Calculated properties

Compound, System, Theory, Remark, Result, experimental value
layered hexagonal (held flat) Zn0.67Mg0.33O with uncompensated vacancies on 6.25% of the O sites, "stress-free, one quasi-random Zn32Mg16O45 cell", r2SCAN+rVV10, the same calculation in HSE06 missed its lab check, calculated band gap (counting any defect levels) 1.93 eV, -
a parallel bilayer of H-MoTe2 in AbA BcB stacking, "under a vertical pressure of 8 GPa, sites lettered from the bottom, anions in capitals", LDA, not checked against measurements, calculated band gap 0.19 eV, -
perovskite SrHfO3 with 6 Ca for Sr in 8 formula units, "one quasi-random cell, stress-free, space group P21/m", HSE06 on r2SCAN+rVV10 geometries, not checked against measurements, calculated band gap 6.09 eV, -
"cubic rocksalt (B1) GaN with zinc and silicon substituting 16.7% and 16.7% of the cations, respectively", "stress-free, one quasi-random Ga32Zn8Si8N48 cell", GGA-PBEsol, the same calculation in HSE06 missed its lab check, calculated band gap (counting any defect levels) 0.49 eV, -
Er-doped monoclinic HfO2 (P21/c) with Er on 12.5% of cation sites and charge-compensating vacancies on 3.12% of O sites, "stress-free, one quasi-random Hf28Er4O62 cell", HSE06 on r2SCAN+rVV10 geometries, not checked against measurements; 4f levels left out, calculated band gap (counting any defect levels) 5.27 eV, -
planar-constrained hexagonal h-AlN with 8.33% of the cations replaced by Ca and 8.33% by Hf, "stress-free, one quasi-random Al40Ca4Hf4N48 cell", HSE06 on r2SCAN+rVV10 geometries, this method missed its lab check, calculated band gap (counting any defect levels) 3.23 eV, -
polar orthorhombic (Pca21) ZrO2 with Ce on 6.25% of the cation sites, "(111) film at -1% biaxial strain, one quasi-random Zr30Ce2O64 cell, uniform polarization reversal with oxygen crossing the cation planes, through Pbcm", HSE06 on r2SCAN+rVV10 geometries, -, calculated band gap (at the transition state) 4.07 eV, -
polar orthorhombic (Pca21) Hf0.5Zr0.5O2 with Al on 6.25% of the cation sites and compensating vacancies on 1.56% of the O sites, "(001) film at -2% biaxial strain, one quasi-random Hf15Zr15Al2O63 cell, uniform polarization reversal with the polar and spacer layers swapping roles", HSE06 on r2SCAN+rVV10 geometries, -, calculated band gap (at the transition state) 5.15 eV, -
zinc blende AlN with Ca on 8.33% of the cation sites and O on 8.33% of the anion sites, "stress-free, one quasi-random Al44Ca4N44O4 cell", HSE06 on r2SCAN+rVV10 geometries, this method missed its lab check, calculated band gap (counting any defect levels) 4.03 eV, -
"Al0.67Sc0.33N:B (8.33 cat%), layered hexagonal structure with the layers fixed flat", "clamped to the wurtzite phase's (0001) plane at -1% biaxial strain, one quasi-random Al28Sc16B4N48 cell", r2SCAN+rVV10, the same calculation in HSE06 missed its lab check, calculated band gap (counting any defect levels) 2.04 eV, -
monoclinic (P21/c) ZrO2 with Ti on 6.25% of the cation sites, "clamped to the polar phase's (001) plane at +2% biaxial strain, in its own lowest orientation, one quasi-random Zr30Ti2O64 cell", GGA-PBEsol, not checked against measurements, calculated band gap (counting any defect levels) 3.03 eV, -
CaO, -, DD-PBE0 on r2SCAN+rVV10 geometries, -, calculated band gap 6.17 eV, "band gap = 6.9 eV (direct, from optical data)"
monolayer HfS2 on monolayer H-MoTe2 in antiparallel AbA BaC stacking, "sites lettered from the bottom, anions in capitals, strained to a common lattice", HSE06 on r2SCAN+rVV10 geometries, not checked against measurements, calculated band gap 0.29 eV, -
zinc blende AlN with Cr on 41.7% of the cation sites, "stress-free, one quasi-random Al28Cr20N48 cell", HSE06 on r2SCAN+rVV10 geometries, "this method missed its lab check; an electronic state is unsure; a structure has almost no gap, so the k-mesh may be too coarse", calculated band gap (counting any defect levels) 0.00 eV, -
planar-constrained hexagonal h-AlN with 25% of the cations replaced by Mg and 12.5% by Ta, "stress-free, one quasi-random Al30Mg12Ta6N48 cell", LDA, the same calculation in HSE06 missed its lab check, calculated band gap (counting any defect levels) 0.95 eV, -
wurtzite-structure GaN containing 16.7 at.% beryllium and 16.7 at.% tin relative to total cations, "stress-free, one quasi-random Ga32Be8Sn8N48 cell, uniform polarization reversal through the layered hexagonal structure", HSE06 on r2SCAN+rVV10 geometries, -, calculated band gap (at the transition state) 1.55 eV, -
Sn-substituted rutile TiO2 (1 Sn_Ti per 8-f.u. cell), "(101) film clamped to the lattice of SnO2, space group P1", LDA, not checked against measurements; for one orientation of the dopants, calculated band gap 2.06 eV, -
rock salt GaN with Li on 12.5% of the cation sites and Nb on 12.5% of the cation sites, "stress-free, one quasi-random Ga36Li6Nb6N48 cell", HSE06 on r2SCAN+rVV10 geometries, this method missed its lab check, calculated band gap (counting any defect levels) 2.37 eV, -
dual cation-doped m-HfO2 (P21/c) with Al on 12.5% and Ge on 6.25% of cation sites and charge-compensating vacancies on 3.12% of O sites, "stress-free, one quasi-random Hf26Al4Ge2O62 cell", HSE06 on r2SCAN+rVV10 geometries, not checked against measurements, calculated band gap (counting any defect levels) 5.10 eV, -
rutile TiO2/SnO2 (100) superlattice, "2 and 1 cation planes in turn, stress-free, space group Pnn2", DD-PBE0 on r2SCAN+rVV10 geometries, not checked against measurements; the rutile cell can't hold a distortion that may lower it, calculated band gap 3.46 eV, -
wurtzite Al0.75Sc0.25N with Y on 8.33% of the cation sites, "(0001) film at -1% biaxial strain, one quasi-random Al32Sc12Y4N48 cell", LDA, the same calculation in HSE06 missed its lab check, calculated band gap (counting any defect levels) 3.22 eV, -
polar orthorhombic (Pca21) HfO2 with La on 12.5% of the cation sites and F on 6.25% of the anion sites, "stress-free, one quasi-random Hf28La4O60F4 cell", r²SCAN, not checked against measurements, calculated band gap (counting any defect levels) 4.76 eV, -
polar orthorhombic (Pca21) Hf0.5Zr0.5O2 with Lu on 6.25% of the cation sites and compensating vacancies on 1.56% of the O sites, "(111) film at -2% biaxial strain, one quasi-random Hf15Zr15Lu2O63 cell", GGA-PBEsol, not checked against measurements, calculated band gap (counting any defect levels) 3.36 eV, -
Mg-doped monoclinic Hf0.5Zr0.5O2 (P21/c) with Mg on 3.12% of cation sites and charge-compensating vacancies on 1.56% of O sites, "clamped to the polar phase's (001) plane at +2% biaxial strain, in its own lowest orientation, one quasi-random Zr16Hf15MgO63 cell", HSE06 on r2SCAN+rVV10 geometries, not checked against measurements, calculated band gap (counting any defect levels) 5.40 eV, -
polar orthorhombic (Pca21) Hf0.5Zr0.5O2 with Yb on 12.5% of the cation sites and compensating vacancies on 3.12% of the O sites, "stress-free, one quasi-random Hf14Zr14Yb4O62 cell, lowest unconstrained path found for polarization reversal in 32 formula units", HSE06 on r2SCAN+rVV10 geometries, 4f levels left out, calculated band gap (at the transition state) 5.23 eV, -
Sb-doped Pbcn Hf0.5Zr0.5O2 (12.5 cat.% Sb) with compensating O vacancies on 3.12% of O sites, "stress-free, one quasi-random Hf14Zr14Sb4O62 cell", r²SCAN, not checked against measurements, calculated band gap (counting any defect levels) 2.66 eV, -
polar orthorhombic (Pca21) ZrO2 with Ge on 6.25% of the cation sites, "(001) film at -3% biaxial strain, one quasi-random Zr30Ge2O64 cell, uniform polarization reversal with the polar and spacer layers swapping roles", HSE06 on r2SCAN+rVV10 geometries, -, calculated band gap (at the transition state) 5.50 eV, -
polar o-Hf0.5Zr0.5O2 with 12.5% of the cations replaced by Sn, "stress-free, one quasi-random Hf14Zr14Sn4O64 cell, uniform polarization reversal through the tetragonal structure", HSE06 on r2SCAN+rVV10 geometries, "the tetragonal structure is no minimum here, so the path may pass by others", calculated band gap (at the transition state) 5.33 eV, -
"monoclinic Hf0.5Zr0.5O2, space group P21/c, with La on 12.5% and Ta on 12.5% of cation sites", "stress-free, one quasi-random Hf12Zr12La4Ta4O64 cell", HSE06, not checked against measurements, calculated band gap (counting any defect levels) 5.04 eV, -
"orthorhombic (oIII, Pca2_1) ZrO2 with 3.12% of its oxygen sites left vacant without charge compensation", "stress-free, Zr32O62 cell", HSE06 on r2SCAN+rVV10 geometries, not checked against measurements, calculated band gap (counting any defect levels) 2.22 eV, -
Ca/W co-doped tetragonal ZrO2 (P42/nmc) with 6.25% Ca and 6.25% W on the cation sites, "stress-free, one quasi-random Zr28Ca2W2O64 cell", LDA, not checked against measurements, calculated band gap (counting any defect levels) 2.61 eV, -
the head-to-tail 90° domain wall on (101) in tetragonal PbTiO3, -, HSE06 on r2SCAN+rVV10 geometries, not checked against measurements, "calculated band gap (of a single domain, on the supercell's k-mesh) 2.92 eV; calculated band gap (with the walls, on the supercell's k-mesh) 2.96 eV; VBM shift relative to a single domain -0.01 eV; CBO relative to a single domain 0.03 eV; size of the potential step across the wall 0.12 eV", -